Simulation summary

HSE06 hybrid DFT predicts that C on O's site with added F near the interface of amorphous SiO₂ on amorphous InGaZnO₄ (model 2) (4.0 Å into the amorphous InGaZnO4 from interface 1) (remark: one site in one model; includes a wider rearrangement of the stack; an unsure charge correction; not checked against measurements) has an E_bind (> 0 if bound) relative to interstitial F 7.0 Å into amorphous InGaZnO₄, EF at VBM (a-InGaZnO₄) of -1.43 eV, a F dissociation energy to interstitial F 7.0 Å into a-InGaZnO₄, EF at mid-gap of a-InGaZnO₄ of 1.65 eV and a binding energy versus interstitial F 7.0 Å into amorphous InGaZnO₄, positive if bound, n-type limit with EF at the a-InGaZnO₄ CBM of 1.97 eV.
harmonic transition-state theory on optB88-vdW//rev-vdW-DF2 gives the bond scission of adsorbed CH₃O that gives CH₃* and O* on ruthenium (0001) (remark: the same calculation in rev-vdW-DF2 missed its lab check on barriers) a log10 of the forward rate constant in s⁻¹ at 200 °C of 0.4, a log10 of the forward rate constant in s⁻¹ at 300 °C of 2.6, a log10 of the forward rate constant in s⁻¹ at 400 °C of 4.2 and a log10 of the reverse reaction rate per site in s⁻¹ at unit coverages and 300 °C of -5.7.
r2SCAN+rVV10//rev-vdW-DF2 gives the bond scission of adsorbed CH₃C(C)NH₂ that gives CH₃C(C)NH* and H* on rhodium (111) (remark: not checked against measurements; the slab's lower magnetic state isn't used) a reaction energy at infinite separation of the adsorbed species of 0.20 eV.
HISS predicts that an N vacancy with added F near the interface of Al2O3 on GaN(0001) (1.5 Å into the GaN from interface 1, the Ga face, (0001), of GaN against Al2O3) (remark: one site in one model; the same calculation in HSE06 missed its lab check) has a thermodynamic charge-state transition energy (+2/0) from the valence band top of GaN of 2.67 eV.